At the WC level, trigonal ordered Ge<sub>0.25</sub>Si<sub>0.75</sub> (P3m1) (-1.2% biaxial strain in the (0001) plane) shows a strain energy of 4.145 meV per atom and an average of the two in-plane principal stresses (tension taken as positive) of -2.689 GPa.

According to PBEsol, tetragonal ordered CdS<sub>0.5</sub>Te<sub>0.5</sub> (P-4m2) (+3.6% uniaxial strain along [100]) has a strain energy of 5.000 meV per atom and a uniaxial normal stress (compression negative) of 1.551 GPa.

According to LDA, rhombohedral MgSSeZn (R3m) (-0.8% biaxial strain in the (10-10) plane) has a strain energy of 0.831 meV per atom and an average of the two in-plane principal stresses (tension taken as positive) of -0.750 GPa.

At the r²SCAN+rVV10 level, trigonal ordered Zr<sub>0.5</sub>Ti<sub>0.5</sub>S<sub>2</sub> (P-3m1) (-2.25% biaxial strain in the (0001) plane) shows a strain energy of 12.65 meV per atom and an average of the two in-plane principal stresses (tension taken as positive) of -4.263 GPa.

According to optPBE-vdW, trigonal CF<sub>2</sub>N<sub>2</sub>Sr<sub>2</sub> (P-3m1) (-1% uniaxial strain along [1-100]) has a strain energy of 0.421 meV per atom and a uniaxial normal stress (compression negative) of -0.654 GPa.

At the GFN1-xTB (tight binding) level, 4H-CSi (+1.6% uniaxial strain along [11-20]) shows a strain energy of 3.112 meV per atom and a uniaxial normal stress (compression negative) of 5.493 GPa.

At the PBEsol level, tetragonal O<sub>3</sub>W (P4/ncc) (+3% uniaxial strain along [110], other dimensions held) shows a strain energy of 12.68 meV per atom and a uniaxial normal stress (compression negative) of 9.827 GPa.

At the optB88-vdW level, wurtzite CdTe (P6<sub>3</sub>mc) (-1% uniaxial strain along [0001]) shows a strain energy of 0.631 meV per atom and a uniaxial normal stress (compression negative) of -0.473 GPa.

According to r²SCAN, rhombohedral BaK<sub>2</sub>Mo<sub>2</sub>O<sub>8</sub> (R-3m) (-1% uniaxial strain along [1-100]) has a strain energy of 0.217 meV per atom and a uniaxial normal stress (compression negative) of -0.393 GPa.

At the MS0 level, tetragonal In<sub>2</sub>N<sub>4</sub>ScY (I-4m2) (+4.5% biaxial strain in the (001) plane) shows a strain energy of 35.90 meV per atom and an average of the two in-plane principal stresses (tension taken as positive) of 9.612 GPa.

At the PBEsol level, tetragonal GeHf<sub>2</sub>N<sub>4</sub> (I-42d) (+2.4% uniaxial strain along [001]) shows a strain energy of 5.172 meV per atom and a uniaxial normal stress (compression negative) of 5.354 GPa.

At the PBEsol level, HP3-S<sub>2</sub>Si (+1% uniaxial strain along [100]) shows a strain energy of 0.212 meV per atom and a uniaxial normal stress (compression negative) of 0.322 GPa.

At the r²SCAN+D3(BJ)-ATM level, rhombohedral Ca<sub>3</sub>S<sub>8</sub>SnSr<sub>3</sub> (R-3m) (-3% uniaxial strain along [11-20]) shows a strain energy of 5.639 meV per atom and a uniaxial normal stress (compression negative) of -2.334 GPa.

At the BEEF-vdW level, wurtzite AlN (+2.25% shear strain between [0001] and [11-20]) shows a strain energy of 1.935 meV per atom and a shearing stress (τ) of 2.590 GPa.

At the PBEsol level, monoclinic Ba<sub>6</sub>S<sub>5</sub>Te (C2/m) (+6.75% shear strain between [001] and [010]) shows a strain energy of 11.54 meV per atom and a shearing stress (τ) of 1.640 GPa.

According to PBEsol, rhombohedral Mg<sub>2</sub>STe<sub>4</sub>Zn<sub>3</sub> (R3m) (+1.5% biaxial strain in the (11-20) plane) has a strain energy of 3.353 meV per atom and an average of the two in-plane principal stresses (tension taken as positive) of 1.280 GPa.

At the MEAM (force field) level, Pt2Mo-type Ni<sub>2</sub>V (-2.4% biaxial strain in the (001) plane) (remark: doubtful: it relaxed to a cell whose proportions differ from the given one's by over 8%) shows a strain energy of 16.15 meV per atom and an average of the two in-plane principal stresses (tension taken as positive) of -8.825 GPa.

At the LDA level, monoclinic C<sub>3</sub>N<sub>6</sub>Y<sub>2</sub> (C2/m) (-1.5% biaxial strain in the (001) plane) shows a strain energy of 3.270 meV per atom and an average of the two in-plane principal stresses (tension taken as positive) of -2.969 GPa.

At the PET-OMat-S (machine-learned potential) level, rhombohedral AlZn<sub>3</sub> (R-3m) (+3% biaxial strain in the (0001) plane) shows a strain energy of 0.932 meV per atom and an average of the two in-plane principal stresses (tension taken as positive) of 0.863 GPa.

At the r²SCAN+SOC level, monoclinic BaMo<sub>2</sub>O<sub>8</sub>Sr (Pm) (+1.6% biaxial strain in the (100) plane) shows a strain energy of 1.297 meV per atom and an average of the two in-plane principal stresses (tension taken as positive) of 0.801 GPa.

At the vdW-DF2 level, Ba5P4 (Cmce) (-1.5% biaxial strain in the (001) plane) shows a strain energy of 3.842 meV per atom and an average of the two in-plane principal stresses (tension taken as positive) of -1.134 GPa.

According to SCAN, orthorhombic BiGaO<sub>4</sub> (Cmmm) (+4.5% shear strain between [100] and [001]) has a strain energy of 4.840 meV per atom and a shearing stress (τ) of 2.944 GPa.

At the PET-OMAD-S (machine-learned potential) level, orthorhombic As<sub>2</sub>Ga<sub>2</sub>InN (Imm2) (+1.12% shear strain between [100] and [001]) shows a strain energy of 0.317 meV per atom and a shearing stress (τ) of 0.498 GPa.

According to PET-OMat-S (machine-learned potential), monoclinic Ag<sub>2</sub>CsKS<sub>4</sub>Zr (P2) (+2.4% biaxial strain in the (010) plane, other dimensions held) has a strain energy of 4.718 meV per atom and an average of the two in-plane principal stresses (tension taken as positive) of 1.039 GPa.

At the PBEsol level, monoclinic Al<sub>2</sub>CaO<sub>4</sub> (P2<sub>1</sub>/m) (+0.8% biaxial strain in the (001) plane) shows a strain energy of 1.582 meV per atom and an average of the two in-plane principal stresses (tension taken as positive) of 3.033 GPa.

According to PET-OMAD-S (machine-learned potential), rock-salt InN (-1.6% biaxial strain in the (110) plane) has a strain energy of 7.438 meV per atom and an average of the two in-plane principal stresses (tension taken as positive) of -5.973 GPa.

According to PET-OMAD-S (machine-learned potential), In4GaP3Sb2 (R3m) (-0.8% biaxial strain in the (11-20) plane) has a strain energy of 1.067 meV per atom and an average of the two in-plane principal stresses (tension taken as positive) of -0.786 GPa.

According to vdW-DF-C09, tetragonal Ag<sub>4</sub>Br<sub>5</sub>Na (I4/mmm) (+1.6% biaxial strain in the (001) plane) has a strain energy of 3.151 meV per atom and an average of the two in-plane principal stresses (tension taken as positive) of 1.305 GPa.

At the r²SCAN level, orthorhombic AgCsRbSb (Ama2) (+3% biaxial strain in the (001) plane) shows a strain energy of 7.754 meV per atom and an average of the two in-plane principal stresses (tension taken as positive) of 0.975 GPa.

At the PET-OMat-S (machine-learned potential) level, cubic Nb<sub>3</sub>W (Pm-3n) (+1.12% shear strain between [001] and [110]) shows a strain energy of 0.341 meV per atom and a shearing stress (τ) of 0.523 GPa.

At the mBEEF level, Ba4O3 (P-43m) (+2.4% biaxial strain in the (111) plane) shows a strain energy of 5.159 meV per atom and an average of the two in-plane principal stresses (tension taken as positive) of 1.192 GPa.

At the PBEsol level, rhombohedral Bi<sub>2</sub>CaO<sub>6</sub>Sn (R3) (+1% uniaxial strain along [11-20], other dimensions held) shows a strain energy of 0.740 meV per atom and a uniaxial normal stress (compression negative) of 1.607 GPa.